Calculated properties

crystal, space group, case, theory, computed band-gap energy [eV]
Cd₈S₃Se₄Te, Cm, -, hybrid DFT (HSE06), 1.54
GaNi₂SbZr₂, I4̄2d, -, hybrid DFT (HSE06), 0.76
NiRu₂V, P4/mmm, -, hybrid DFT (HSE06), 0.00
AuPdV, I4mm, "(110) face, 7.8 Å thick film", DFT (LDA), 0.00
AlBiO₆Sr₂, I4/m, "(100) face, 5.6 Å thick film", hybrid DFT (HSE06), 2.49
AsGaInP, Pmm2, "(010) face, 18.3 Å thick film", DFT (r2SCAN), 0.87
Br₂ClCs₂F₃, P3m1, -, DD-PBE0, 7.06
CsIO₆Ti, P312, "(112̄0) face, 5.2 Å thick film", HISS+SOC, 5.08
PSYZn, R3̄m, -, HISS, 2.12
Nb₂W₅, R3̄m, "(101̄1) face, 7.6 Å thick film", DFT-PBEsol, 0.00
RhPt8Al2, C2/m, "(100) surface, 13.3 Å film", hybrid DFT (HSE06), 0.00
Fr3K2AgSb2, R-3m, -, CAM-B3LYP, 3.53
ScNbB3, Cmcm, "(001) surface, 7.8 Å film", DFT (r2SCAN), 0.00
IrN2, P21/c, "(010) surface, 4.9 Å film", TPSS, 0.00
Cl₆NbRb, R3̄, "(112̄0) face, 4.7 Å thick film", N12-SX, 3.74
Al₃IrRu₂Sc₃, P6̄2m, -, hybrid DFT (HSE06), 0.00